In₂Ga₃P₄As [Imm2, orthorhombic], point defect V_P⁰ (site 2 of 4), 30-atom cell, from the pure elements; r2SCAN meta-GGA; E_form: 2.58 eV
BaCuSi [P2₁3, cubic], point defect V_Si⁰, 24-atom cell, from the pure elements; PET-MAD-S 1.6 (machine-learned potential); E_form: 1.56 eV
Tl₅Te₂Br [I4/mcm, tetragonal], point defect Tl_Te⁰, 32-atom cell, from the pure elements; r²SCAN+rVV10+SOC (remark: doubtful: it includes the strain energy of another functional's geometry); E_form: 2.27 eV
Mg₄Pt₂PdAu [R3̄m, rhombohedral], point defect V_Au⁰, 32-atom cell, from the pure elements; HSE06 hybrid DFT (remark: doubtful: it includes the strain energy of another functional's geometry); E_form: 0.86 eV
YGaF₆ [Fm3̄m, cubic], point defect V_Y⁰, 32-atom cell, from the pure elements; vdW-DF2 (remark: doubtful: it includes the strain energy of another functional's geometry); E_form: 20.81 eV
CsClF₂ [Pnnm, orthorhombic], point defect V_Cl⁰, 32-atom cell, from the pure elements; r2SCAN meta-GGA; E_form: 2.16 eV
Mg₆Ga₅Al [Immm, orthorhombic], point defect V_Mg⁰ (next to 2 Al, 6 Ga and 4 Mg), 36-atom cell, from the pure elements; r2SCAN meta-GGA; E_form: 0.64 eV
Mg₆ZnAl [C2/m, monoclinic], point defect V_Mg⁰ (next to 2 Al, 8 Mg and 2 Zn), 32-atom cell, from the pure elements; r2SCAN meta-GGA (remark: doubtful); E_form: 0.78 eV
Ti₂Al₅ [P1̄, triclinic], point defect Nᵢ⁰, 28-atom cell, Al-rich; DFT (PBEsol); E_form: -1.86 eV
La4BiAs2Te [P2/m], neutral Bi vacancy, 32-atom cell, from the pure elements; DFT-LDA (remark: doubtful: it includes the strain energy of another functional's geometry); E_form: 3.13 eV
Y2CoZn [Fm-3m], neutral Y vacancy, 32-atom cell, from the pure elements; r²SCAN+rVV10 (remark: doubtful: the cells may be in different spin or electronic states, so their differences needn't come from the stated change); E_form: 3.07 eV
Mn₂AuN [R3̄m, rhombohedral], point defect V_Au⁰, 28-atom cell, from the pure elements; r2SCAN meta-GGA; E_form: 1.41 eV
TiSiO₄ [P6₃mc, hexagonal], point defect V_O⁰ (site 1 of 2), 36-atom cell, from the pure elements; mBEEF (remark: doubtful: it includes the strain energy of another functional's geometry); E_form: 6.22 eV
Rb₂NaP [P6₃/mmc, hexagonal], point defect V_Rb⁰, 32-atom cell, from the pure elements; r2SCAN meta-GGA; E_form: 1.04 eV
ScHfZn₂ [P4/mmm, tetragonal], point defect Zn_Hf⁰, 32-atom cell, from the pure elements; r2SCAN meta-GGA; E_form: 0.55 eV
K5AgO2Cl2 [Cmmm], neutral K vacancy (13-fold site), 30-atom cell, from the pure elements; SevenNet-l3i5 (machine-learned potential); E_form: 1.67 eV
In6GaSb7 [P1], neutral Ga interstitial, 28-atom cell, from the pure elements; r2SCAN meta-GGA (remark: doubtful); E_form: 1.52 eV
Ba₂LaFe₃O₉ [P3̄m1, trigonal], point defect V_Ba⁰, 45-atom cell, from the pure elements; HSE06 hybrid DFT (remark: doubtful: it includes the strain energy of another functional's geometry); E_form: 8.79 eV
HPbOI [C2/m, monoclinic], point defect V_H⁰, 32-atom cell, from the pure elements; PET-MAD-S 1.6 (machine-learned potential) (remark: doubtful: it includes the strain energy of another functional's geometry); E_form: 1.77 eV
Zr₄GaSi [I422, tetragonal], point defect V_Si⁰, 24-atom cell, from the pure elements; DFT (PBEsol); E_form: 3.77 eV
HfZr₄Se₇Te₃ [P3m1, trigonal], point defect V_Zr⁰ (site 4 of 4), 45-atom cell, from the pure elements; rVV10; E_form: 6.72 eV
Cd₂Hg₃S₃Se₂ [Imm2, orthorhombic], point defect V_Hg⁰ (site 3 of 3), 30-atom cell, from the pure elements; HSE06 hybrid DFT (remark: doubtful: it includes the strain energy of another functional's geometry); E_form: 3.52 eV
LaCu₇O₁₂ [Im3̄, cubic], point defect V_Cu⁰ (6-fold site), 40-atom cell, from the pure elements; HSE06 hybrid DFT (remark: doubtful: it includes the strain energy of another functional's geometry); E_form: 3.26 eV
Sn₂Ge₇C₃ [Cm, monoclinic], point defect V_Ge⁰ (site 2 of 7), 48-atom cell, from the pure elements; BEEF-vdW (remark: doubtful: it includes the strain energy of another functional's geometry); E_form: 1.26 eV
ScV2Ga4 [I4/mmm], neutral Ga-on-V antisite, 28-atom cell, from the pure elements; PET-OMat-S (machine-learned potential); E_form: 0.98 eV
Hf₂GaC [R3m, rhombohedral], point defect V_Hf⁰ (site 2 of 2), 28-atom cell, from the pure elements; HSE06 hybrid DFT (remark: doubtful: it includes the strain energy of another functional's geometry); E_form: 5.59 eV
HfTa5C5 [C2/m], neutral Ta vacancy (site 1 of 3), 33-atom cell, from the pure elements; HSE06 hybrid DFT (remark: doubtful: it includes the strain energy of another functional's geometry); E_form: 3.97 eV
Sr₂MgIr₃Sb₄ [P4̄m2, tetragonal], point defect Sb_Ir⁰ (4-fold site), 30-atom cell, from the pure elements; rMS-RPBEl (remark: doubtful: it includes the strain energy of another functional's geometry); E_form: -0.10 eV
Ba8RhAu2Cu [P2/m], neutral Au vacancy, 24-atom cell, from the pure elements; r2SCAN meta-GGA; E_form: 1.57 eV
SrPtAl₂ [R3̄m, rhombohedral], point defect Pt_Al⁰, 32-atom cell, from the pure elements; HSE06 hybrid DFT (remark: doubtful: it includes the strain energy of another functional's geometry); E_form: -0.63 eV
Hf3Ta3NbC7 [P1], neutral Nb-on-Hf antisite (site 1 of 3), 28-atom cell, from the pure elements; HSE06 hybrid DFT (remark: doubtful: it includes the strain energy of another functional's geometry); E_form: 0.94 eV
K₄CdCl₆ [R3̄c, rhombohedral], point defect Cdᵢ⁰, 44-atom cell, from the pure elements; DFT (PBEsol); E_form: 2.13 eV